| formula | space group | system | theory | remark | result |
|---|---|---|---|---|---|
| Al8Te3Se3S2 | #6 | - | r2SCAN+D3(BJ) | - | volume 26 Å³ per atom |
| (100)-oriented GaPb2Sn2 surface | #13 | 18.3-Å-thick slab | DFT-PBEsol | - | surface energy 0.5 J/m² |
| MnCoB4 | #25 | - | DFT-PBEsol | - | lattice constant a 2.809 Å; lattice constant b 4.338 Å; lattice constant c 3.743 Å |
| PtNiSi | #156 | - | PW91 | - | density of states within about 0.2 eV of the Fermi level 0.391 states/eV per atom |
| SnMoSe4 | #187 | phosphorus atom occupying a selenium lattice site (next to 3 Mo), 1 out of 16 | r2SCAN+rVV10 | - | density of states within about 0.4 eV of the Fermi level 0.276 states/eV per atom |
| Pb3Ti2SnO9 | #99 | neutral hydrogen interstitial, supercell size: 30 atoms | DFT-r2SCAN | - | net spin moment of the cell 1 μB; largest spin moment on one atom 0.257 μB |
| HfZrMo4 | #216 | - | SevenNet-0 (machine-learned potential) | - | formation energy -0.3 eV per atom |
| Co2FeAl | P4/mmm | - | DFT-PBE | doubtful | density of states within about 0.2 eV of the Fermi level 0.286 states/eV per atom; spin polarisation near the Fermi level 40.20 % |
| GST-124 (GeSb2Te4) | #160 | sheet, 1-layer | DFT-r2SCAN | doubtful | electron affinity 4.1 eV |
| (11-20)-oriented WC-type tungsten mononitride surface | - | 14.2-Å-thick slab | WC | doubtful: it includes the strain energy of another functional's geometry | surface energy 2.0 J/m² |
| Ga3YN4 | P-43m | Zn substituting for Y, 1 in 4 | PET-OMat-S (machine-learned potential) | - | substitution energy 2.9 eV |
| LaPtGe | I41md | (110) surface, 7.6 Å film | DFT-PBE | - | density of states within about 0.2 eV of the Fermi level 0.742 states/eV per atom |